Simulation summary

Pb replacing Ge or Si at the interface between Si₀.₅Ge₀.₅ and the Si(110) substrate, 1.19 × 10¹⁴ atoms per square centimeter
functional: HSE06
remark: the alloy is an ordered stand-in
relative energy when substituting for Si in the bulk-like region of Si (main interface site = 0): 0.01 eV
energy for Si-site substitution in the third atomic layer of Si with respect to the main interfacial site: 0.00 eV
site energy w.r.t. the main interface site (substitutional, 1st Si atomic layer): 0.00 eV
energy at the Si site in bulk Si₀.₅Ge₀.₅ relative to the main interface site: 0.02 eV

C in place of Ge or Si at the interface of Si0.5Ge0.5 on Si(110), 1.19×10¹⁴ per cm²
functional: r2SCAN
remark: the alloy is an ordered stand-in
relative energy when substituting for Si in the bulk-like region of Si (main interface site = 0): 0.09 eV
energy change on moving the impurity from the main interface site to a lattice site in the fifth silicon atomic layer: 0.08 eV
energy for Si-site substitution in the third atomic layer of Si with respect to the main interfacial site: 0.07 eV
energy for Si-site substitution in the second atomic layer of Si with respect to the main interfacial site: 0.03 eV
site energy w.r.t. the main interface site (substitutional, 1st Si atomic layer): 0.00 eV
energy at the Ge site in bulk Si₀.₅Ge₀.₅ relative to the main interface site: 0.14 eV

substitutional N on the Si site at the type-A CoSi₂/Si(111) interface, 1.95 × 10¹⁴ atoms per square centimeter
functional: r2SCAN
remark: another sort of site lies lower; the contact is strongly strained; an idealized interface; this method failed its lab check
E_rel of an interstitial in bulk Si vs. the main interface site: 0.80 eV
relative energy when substituting for Si in the bulk-like region of Si (main interface site = 0): 1.03 eV
energy at the substitutional site in the sixth Si atomic layer relative to the main interface site: 0.96 eV
energy for Si-site substitution in the third atomic layer of Si with respect to the main interfacial site: 0.86 eV
energy for Si-site substitution in the second atomic layer of Si with respect to the main interfacial site: 0.00 eV
site energy w.r.t. the main interface site (substitutional, 1st Si atomic layer): 0.61 eV

Pt substituting for Ni at the NiSi(101)/Si(111) interface, 1.95 × 10¹⁴ atoms per square centimeter
functional: r2SCAN
remark: an idealized interface; this method failed its lab check
relative energy when substituting for Si in the bulk-like region of Si (main interface site = 0): 1.88 eV
energy at the Ni site in the second atomic layer of NiSi relative to the main interface site: 0.00 eV
energy at the Ni site in bulk NiSi relative to the main interface site: 0.28 eV

SiO₂/Si(111):Sb_Si, interface site, abrupt model, 1.95 × 10¹⁴ atoms per square centimeter
functional: r2SCAN
remark: a nearly equal site gives another shift; energies inside the oxide are probably several eV too high; an idealized interface; this method failed its lab check
energy at the Si site in bulk SiO₂ relative to the main interface site: 5.49 eV
energy at the O site in bulk SiO₂ relative to the main interface site: 1.33 eV

Zr-for-Pt substitution at the PtSi(110)/Si₀.₅Ge₀.₅(111) interface, 1.25 × 10¹⁴ atoms per square centimeter
functional: r2SCAN
remark: another sort of site lies lower; an idealized interface; this method failed its lab check
energy at the Si site in bulk Si₀.₅Ge₀.₅ relative to the main interface site: 2.95 eV
energy at the Ge site in bulk Si₀.₅Ge₀.₅ relative to the main interface site: 3.04 eV
relative energy (substituting for Si in atomic layer 3 of PtSi, vs. main interface site): -0.72 eV
E(Pt site, 4th atomic layer of PtSi) − E(main interface site): 0.00 eV
energy at the Pt site in bulk PtSi relative to the main interface site: 0.79 eV

Sb in place of Ge at the interface of GaAs on Ge(001), 1.55×10¹⁴ per cm²
functional: r2SCAN
relative energy when substituting for Ge in the bulk-like region of Ge (main interface site = 0): 0.09 eV
E(Ge site, 7th Ge atomic layer) − E(main interface site): 0.09 eV
energy for Ge-site substitution in the third atomic layer of Ge with respect to the main interfacial site: 0.04 eV
energy for Ge-site substitution in the second atomic layer of Ge with respect to the main interfacial site: 0.00 eV
site energy w.r.t. the main interface site (substitutional, 1st Ge atomic layer): 0.21 eV

N_(Ge,Si) at the Ti₅Si₃(0001)/Si₀.₅Ge₀.₅(111) interface, 1.88 × 10¹⁴ atoms per square centimeter
functional: r2SCAN
remark: another sort of site lies lower; the contact is strongly strained; a lone dopant may differ; an idealized interface; this method failed its lab check
energy at the Si site in the second atomic layer of Ti₅Si₃ relative to the main interface site: 0.00 eV
E(interstitial in Ti₅Si₃ bulk) − E(main interface site): -1.36 eV
energy at the Si site in bulk Ti₅Si₃ relative to the main interface site: 3.46 eV

interfacial Ge_Si in the C49-TiSi₂(010)/Si(001) contact, 1.69 × 10¹⁴ atoms per square centimeter
functional: r2SCAN
remark: the contact is strongly strained; an idealized interface; this method failed its lab check
segregation-profile energy at the Si site in the bulk-like region of C49-TiSi₂, zero at the main interface site: 0.49 eV

interstitial Cu atom at the Si₀.₅Ge₀.₅-on-Ge(001) interface, 1.55 × 10¹⁴ atoms per square centimeter
functional: HSE06
remark: another sort of site lies lower; the alloy is an ordered stand-in
E_rel of an interstitial in bulk Ge vs. the main interface site: 0.27 eV
energy for Ge-site substitution in the second atomic layer of Ge with respect to the main interfacial site: 0.33 eV
energy of an interstitial at the interface relative to the main interface site: 0.00 eV
E(interstitial in Si₀.₅Ge₀.₅ bulk) − E(main interface site): -0.02 eV

Te substituting for Si at the Si(001)/SiO₂ interface (dimer-containing model), 1.69 × 10¹⁴ atoms per square centimeter
functional: r2SCAN
remark: another sort of site lies lower; energies inside the oxide are probably several eV too high; a lone dopant may differ; an idealized interface; this method failed its lab check
relative energy when substituting for Si in the bulk-like region of Si (main interface site = 0): 0.42 eV
energy at the substitutional site in the sixth Si atomic layer relative to the main interface site: 0.41 eV
energy for Si-site substitution in the third atomic layer of Si with respect to the main interfacial site: 0.00 eV
energy for Si-site substitution in the second atomic layer of Si with respect to the main interfacial site: 0.76 eV
energy difference between the Si-substitutional interface site and the main interface site (former minus latter): 0.22 eV
site energy w.r.t. the main interface site (substitutional, 1st Si atomic layer): 0.13 eV

Pd(001)/GaAs(001) interface with Sn on the Ga site, 1.56 × 10¹⁴ atoms per square centimeter
functional: HSE06
remark: a lone dopant may differ; an idealized interface; the same calculation in r2SCAN failed its lab check on Si and Ge
energy at the Ga site in bulk GaAs relative to the main interface site: 1.34 eV
relative energy (substituting for Ga in atomic layer 3 of GaAs, vs. main interface site): 0.39 eV
energy on the Ga site in the first atomic layer of GaAs relative to the main interface site: 0.00 eV

N in place of As at the interface of Al0.25Ga0.75As on GaAs(001), 1.56×10¹⁴ per cm²
functional: r2SCAN
energy at the As site in bulk GaAs relative to the main interface site: 0.34 eV
ΔE vs. main interface site (As site, GaAs atomic layer 8): 0.34 eV
E(As site, 4th atomic layer of GaAs) − E(main interface site): 0.34 eV
energy at the As site in the second atomic layer of GaAs relative to the main interface site: 0.35 eV
energy on the As site in the first atomic layer of Al₀.₂₅Ga₀.₇₅As relative to the main interface site: 0.00 eV
energy at the As site in bulk Al₀.₂₅Ga₀.₇₅As relative to the main interface site: 0.01 eV

Fe_i at the SiO₂/4H-SiC(0001) interface, 1.74 × 10¹⁴ atoms per square centimeter
functional: r2SCAN
remark: energies inside the insulator are largely the cost of charging the slab; an idealized interface; this method failed its lab check
E(interstitial, bulk 4H-SiC) − E(main interface site): 2.28 eV
energy of an interstitial at the interface relative to the main interface site: 0.00 eV
E(interstitial in SiO₂ bulk) − E(main interface site): 1.27 eV

SiO₂/Si(111):Ge_Si, interface site, abrupt model, 1.95 × 10¹⁴ atoms per square centimeter
functional: r2SCAN
remark: energies inside the oxide are probably several eV too high; an idealized interface; this method failed its lab check
energy at the O site in bulk SiO₂ relative to the main interface site: 3.13 eV

O as an interstitial at the interface of C54-TiSi2(311) on Si(111), 1.3×10¹⁴ per cm²
functional: HSE06
remark: the contact is strongly strained; an idealized interface; the same calculation in r2SCAN failed its lab check
E_rel of an interstitial in bulk Si vs. the main interface site: 0.66 eV
energy of an interstitial at the interface relative to the main interface site: 0.00 eV
energy of the impurity on an interstitial site within the C54-phase TiSi₂ interior, measured from the main interface site: 1.93 eV